First-principles data

r²SCAN+rVV10 with HSE06 band edges run on tetragonal IrO2(100)/orthorhombic Ag3PS4(100) Schottky contact (remark: this method failed a lab check: a barrier's change between two metals on one substrate) finished: n-type Schottky barrier height = 0.896 eV, p-type Schottky barrier height = 1.40 eV
HSE06 + SOC run on interface of AlxGa1−xN (x = 0.1875) with AlxGa1−xN (x = 0.625), coherently strained to (10−10)-oriented Al0.1875Ga0.8125N (remark: this method failed a lab check: barrier for holes) finished: valence band offset (first layer relative to the second layer) = 0.356 eV
r²SCAN+rVV10 run on trigonal SiO2(10-10) grown on tetragonal CuBS2(101) finished: ideal work of separation = 1.78 J m⁻², shortest interatomic distance across the interface = 1.41 angstrom, interface dipole Δ = 2.46 eV
r²SCAN+rVV10 run on P3121 AlPO4(10-10) on Pna21 ZnSiN2(010) finished: ideal work of separation = 1.26 J m⁻², shortest interatomic distance across the interface = 1.78 angstrom, interface dipole Δ = -0.432 eV
r²SCAN run on Ni2Si/ZnS(001) metal-semiconductor junction finished: γ_int = 1.47 J m⁻²
r²SCAN+rVV10 with HSE06 band edges run on Cmcm SnSe(010) on P63/mmc WSe2(0001) finished: valence band offset (film relative to the substrate) = 0.682 eV, conduction band offset (film relative to the substrate) = -0.244 eV
r²SCAN+rVV10 with HSE06 band edges run on MoSi2(110)/ML MoSi2N4 junction (remark: this method failed a lab check: a barrier's change between two contacts, against spectra) finished: n-type Schottky barrier height = 0.205 eV, p-type Schottky barrier height = 2.17 eV
r²SCAN run on Mo/InAlP2(110) metal-semiconductor junction finished: γ_int = 1.02 J m⁻²
r²SCAN+rVV10 run on orthorhombic LiC(101) grown on cubic Si(110) finished: ideal work of separation = 0.681 J m⁻², shortest interatomic distance across the interface = 1.88 angstrom, interface dipole Δ = -1.39 eV
r²SCAN+rVV10 run on cubic LaPd3(100) grown on hexagonal MnTe(10-10) (remark: this method failed a lab check: work of separation) finished: ideal work of separation = 2.10 J m⁻²
r²SCAN+rVV10 with HSE06 band edges run on tetragonal BiOBr(001)/tetragonal CuInSe2(110) finished: valence band offset (film relative to the substrate) = -2.41 eV, conduction band offset (film relative to the substrate) = -0.356 eV
r²SCAN+rVV10 with HSE06 band edges run on tetragonal K2MgH4(001)/hexagonal WSe2(0001) finished: valence band offset (film relative to the substrate) = 0.400 eV, conduction band offset (film relative to the substrate) = 3.59 eV
r²SCAN+rVV10 run on hexagonal Sc5Si3(0001) grown on monoclinic TaAs2(100) finished: ideal work of separation = 2.93 J m⁻², shortest interatomic distance across the interface = 2.48 angstrom, CPD = -2.49 eV
HSE06 + SOC run on interface of HgxCd1−xTe (x = 0.125) with HgxMg1−xTe (x = 0.3125), coherently strained to (001)-oriented Zn0.1875Cd0.8125Te finished: conduction band offset (second layer relative to the first layer) = 0.278 eV, valence band offset (first layer relative to the second layer) = 0.335 eV, calculated energy gap of the first layer = 1.00 eV, calculated energy gap of the second layer = 1.61 eV
r²SCAN+rVV10 with HSE06 band edges run on cubic Ca(110)/tetragonal InGaP2(112) [zincblende (110)] Schottky contact (remark: this method failed a lab check: a barrier's change between two metals on one substrate) finished: n-type Schottky barrier height = 0.603 eV, p-type Schottky barrier height = 1.18 eV
HSE06 + SOC run on interface of InxGa1−xP (x = 0.5) with In0.3125Al0.625Ga0.0625P, coherently strained to (001)-oriented GaAs finished: conduction band offset (second layer relative to the first layer) = -0.142 eV, valence band offset (first layer relative to the second layer) = 0.301 eV, calculated energy gap of the first layer = 1.94 eV, calculated energy gap of the second layer = 2.10 eV